1. Li4NF [I41/a], (001) surface, 4.9 Å film: LAK conduction band minimum below the vacuum level 1.82 eV
2. InAl2N2P [P3m1], (11-20) surface, 5.2 Å film: r2SCAN conduction band minimum below the vacuum level 4.43 eV
3. In2GaAl2P5 [R3m], (11-20) surface, 4.0 Å film: HSE06+D3(BJ) conduction band minimum below the vacuum level 3.40 eV
4. InGaPAs(010) [Cm], slab thickness = 6.2 Å: HSE06@PBE conduction band minimum below the vacuum level 4.38 eV
5. HfSn3S8, sheet: PBE conduction band minimum below the vacuum level 5.78 eV
6. CrSiTe3, sheet: LDA conduction band minimum below the vacuum level 4.71 eV
7. BiSbTe3, sheet: LDA conduction band minimum below the vacuum level 4.77 eV
8. Si2CGe(110) [I-42d], slab thickness = 8.8 Å: LAK conduction band minimum below the vacuum level 4.77 eV
9. zinc-blende GaN [F-43m], (110) surface, 6.4 Å film: PBE conduction band minimum below the vacuum level 4.06 eV; vs experimental value: GaN (P63mc): electron affinity 4.1 eV
10. zinc-blende CdSe(110) [F-43m], slab thickness = 8.6 Å: PBE conduction band minimum below the vacuum level 4.13 eV; vs experimental value: CdSe (wurtzite, P63mc): electron affinity 4.95 eV (300 K)
11. 2H-WSSe, sheet, layer number N = 1: PBE (remark: doubtful) conduction band minimum below the vacuum level 3.79 eV
12. Li2CdSiGe2(11-20) [R3m], slab thickness = 4.3 Å: PBE conduction band minimum below the vacuum level 3.45 eV
13. In4S5Se(100) [C2], slab thickness = 4.9 Å: PBE conduction band minimum below the vacuum level 5.36 eV
14. CdI2, sheet: BLYP+D3(BJ) conduction band minimum below the vacuum level 3.63 eV
15. α-PbO [P4/nmm], sheet, 2 layers: vdW-DF-C09 conduction band minimum below the vacuum level 2.32 eV
16. HfPt2S6 [C2/m], sheet, thickness of 2 layers: r2SCAN+rVV10 conduction band minimum below the vacuum level 4.95 eV
17. Cd2SeTe(11-20) [P3m1], slab thickness = 4.5 Å: revPBE conduction band minimum below the vacuum level 3.33 eV
18. Mg4TeSe3(11-20) [R3m], slab thickness = 8.7 Å: PBEsol conduction band minimum below the vacuum level 3.35 eV
19. YSc2N3, (110) film, about 9 Å thick ({100} on the underlying cubic axes): r2SCAN0 conduction band minimum below the vacuum level 2.21 eV
20. CdZnO2(11-20) [P3m1], slab thickness = 6.9 Å: PBE conduction band minimum below the vacuum level 4.88 eV
21. Ga2AlN3(11-20) [P3m1], slab thickness = 9.5 Å: HSE06@PBE conduction band minimum below the vacuum level 3.47 eV
22. 2H delafossite CuInO2(11-20), slab thickness = 5.0 Å: r2SCAN+rVV10 conduction band minimum below the vacuum level 4.09 eV
23. 4H-SnS2 [P63mc], sheet, thickness of 2 layers: SCAN conduction band minimum below the vacuum level 5.32 eV; vs experimental value: SnS2 (P-3m1): electron affinity 4.16 eV (single crystal, 300 K, slight surface contamination, possible band bending, XPS and IPES)
24. zinc-blende GaAs(110) [F-43m], slab thickness = 12.1 Å: PBEsol+D3(BJ) conduction band minimum below the vacuum level 3.96 eV; vs experimental value: electron affinity 4.07 eV (single crystal, (110) face, photoelectric threshold minus gap)
25. zinc-blende SiSn(110), H-capped slab of thickness 8.6 Å: PBE conduction band minimum below the vacuum level 3.47 eV
26. ScSbSeTe2 [R3m], sheet, thickness of 2 layers: LDA (remark: doubtful) conduction band minimum below the vacuum level 5.85 eV
27. α-quartz GeO2 [P3121], (0001) surface, 7.7 Å film: HSE06@PBE conduction band minimum below the vacuum level 5.42 eV
28. HfSSe [P3m1], sheet, 4 layers: PBE (remark: doubtful) conduction band minimum below the vacuum level 5.21 eV
29. InSbSe3 [R3m], sheet, thickness of 2 layers: rVV10 (remark: doubtful) conduction band minimum below the vacuum level 5.52 eV
30. KScO2(11-20) [R-3m], slab thickness = 6.4 Å: LDA conduction band minimum below the vacuum level 1.37 eV
31. SnPtS2Se2 [C2/m], sheet, 2 layers: vdW-DF2 conduction band minimum below the vacuum level 5.40 eV
32. LiZnSb(11-20) [P63mc], slab thickness = 8.7 Å: PBEsol conduction band minimum below the vacuum level 3.38 eV